Within r2SCAN-D4/SMD//B3LYP-D4 with no outer waters, the reaction [Co(HO₂)(H₂O)₅]²⁺ + HO₂⁻ ⇌ [Co(H₂O₂)(O₂)(H₂O)₄]⁺ + H₂O in aqueous solution (ligand, in any protonation state: peroxide) (remark: the same calculation in ωB97M-V/SMD missed its lab check; the method's mean absolute error on like measurements is 8.8 log units; a ligand is largely a radical, so the oxidation state is only formal) is found to have a log10 of the stability constant at 25 °C of 21.6.